crystal  space group  experiment  theory  result
Ba4Bi2O  I4mm  -  r2SCAN meta-GGA  calculated density 6.16 g/cm3; E_hull (compound itself excluded from the hull) -62 meV atom⁻¹; cohesive energy per atom 3.92 eV per atom
CaPd2O4  I4_1/a  -  r2SCAN meta-GGA  calculated density 6.19 g/cm3; E_hull (compound itself excluded from the hull) 89 meV atom⁻¹; cohesive energy per atom 4.40 eV per atom; total DOS at the Fermi energy 0.52 per eV per atom
TiNb2C2  C2/c  -  r2SCAN meta-GGA  calculated density 6.64 g/cm3; E_hull (compound itself excluded from the hull) 52 meV atom⁻¹; cohesive energy per atom 7.24 eV per atom; total DOS at the Fermi energy 0.66 per eV per atom
RbPSe3  P3_121  -  r2SCAN+rVV10  calculated density 3.94 g/cm3; E_hull (compound itself excluded from the hull) -12 meV atom⁻¹; cohesive energy per atom 3.14 eV per atom
BiScS3  R3c  -  r2SCAN meta-GGA  calculated density 4.84 g/cm3; E_hull (compound itself excluded from the hull) 38 meV atom⁻¹; cohesive energy per atom 4.31 eV per atom
MgZnSi2P4  I-4  -  r2SCAN+rVV10  calculated density 2.83 g/cm3; E_hull (compound itself excluded from the hull) 17 meV atom⁻¹; cohesive energy per atom 3.85 eV per atom
Ca3Al2Si2  Immm  -  r2SCAN meta-GGA  calculated density 2.23 g/cm3; E_hull (compound itself excluded from the hull) 6 meV atom⁻¹; cohesive energy per atom 3.75 eV per atom; total DOS at the Fermi energy 0.24 per eV per atom
Hf2Zr3Ge2Sb2  Cmcm  -  r2SCAN+rVV10  calculated density 9.40 g/cm3; E_hull (compound itself excluded from the hull) 16 meV atom⁻¹; cohesive energy per atom 5.85 eV per atom; total DOS at the Fermi energy 0.41 per eV per atom
Zr4TiSiSb2  I4/mcm  -  r2SCAN meta-GGA  calculated density 7.02 g/cm3; E_hull (compound itself excluded from the hull) -25 meV atom⁻¹; cohesive energy per atom 5.50 eV per atom; total DOS at the Fermi energy 0.66 per eV per atom
ZrTa3N6  P21/m  -  r2SCAN meta-GGA  calculated density 10.88 g/cm3; E_hull (compound itself excluded from the hull) 27 meV atom⁻¹; cohesive energy per atom 7.21 eV per atom; total DOS at the Fermi energy 0.17 per eV per atom
NdTbS3  Pnma  -  r2SCAN meta-GGA  calculated density 5.80 g/cm3; E_hull (compound itself excluded from the hull) -4 meV atom⁻¹
CoZn4  P2_13  -  r2SCAN meta-GGA  calculated density 8.13 g/cm3; E_hull (compound itself excluded from the hull) 70 meV atom⁻¹; cohesive energy per atom 2.12 eV per atom; total DOS at the Fermi energy 0.43 per eV per atom
Mg2In2Se5  P-3m1  -  rev-vdW-DF2  calculated density 4.78 g/cm3; E_hull (compound itself excluded from the hull) 8 meV atom⁻¹
ZnSeO3·H2O  P2_1/c  density = 3.83 g/cm³ (monoclinic)  r2SCAN meta-GGA  calculated density 3.86 g/cm3; E_hull (compound itself excluded from the hull) 4 meV atom⁻¹; cohesive energy per atom 3.64 eV per atom
YbBr2  Fm-3m  -  r2SCAN meta-GGA  calculated density 6.13 g/cm3; E_hull (compound itself excluded from the hull) 94 meV atom⁻¹; cohesive energy per atom 3.66 eV per atom
ordered Ba0.5Sr0.5Fe2O4  P-31m  -  r2SCAN+U  calculated density 4.59 g/cm3; E_hull (compound itself excluded from the hull) -4 meV atom⁻¹